ordered Cd0.5Hg0.5C2N2S2 in I-4 was studied in DFT (PBEsol), where its lowest zone-centre optic mode frequency (negative when imaginary) equals 30.29 cm⁻¹, its average high-frequency dielectric constant equals 3.432, its long-wavelength index of refraction (isotropic average) equals 1.852 and its birefringence (ne − no) equals -0.175. Measurements on it find a refractive index of 1.7489 (single crystal, at 656.3 nm, along c, 293 K).
Within DFT-LDA, Pb2HgZnS4 in P3m1 is found to have a directionally averaged hole effective mass (harmonic mean) of 0.362 m0.
Within DFT (PBEsol), ordered Rb2Te0.5Se0.5 in P4/mmm is found to have a c33 of 24.19 GPa, a c44 of 5.66 GPa, a ν_VRH of 0.304, an aggregate compressional wave velocity VP of 2.599 km/s, a transverse wave speed cT in a polycrystalline solid of 1.379 km/s and an elastic-constant Debye temperature TD of 128.1 K.
Within vdW-DF-cx, Ti3Te5Se in R3 is found to have a DOS near EF (about ±0.2 eV) of 0.475 states/eV per atom.
TiCu4Al in F-43m was studied in HSE06 hybrid DFT, where its theoretical E_gap equals 0.00 eV.
tin tantalum niobium oxide (Sn2TaNbO7) in Cm was studied in r2SCAN meta-GGA, where its total (electronic + ionic) dielectric constant equals 34.7.
Within HSE06 hybrid DFT, cobalt aluminum silicide (Co4Al5Si3) in P-43m is found to have a theoretical E_gap of 0.00 eV.
Within DFT (PBEsol), In4Al3Sb6As in R3m is found to have a formation energy per atom of -0.08 eV/atom.
Ba2CaB2Se4S2 in P-1 was studied in DFT (PBEsol) (remark: doubtful), where its conduction-band effective mass equals 0.91 m0.
the Pt-Cd compound Pt2Cd in P-3m1 was studied in PET-OMAD-S (machine-learned potential), where its volume equals 16.0 Å³/atom.
Within DFT (PBEsol), ordered K0.5Na0.5CuSe in P-3m1 is found to have a volume of 21.6 Å³/atom.
the Pd-Cu-In compound Pd2Cu3In in P-62m (on the lattice of Au2Cu3In) was studied in AM05, where its DOS near EF (about ±0.2 eV) equals 0.365 states/eV per atom.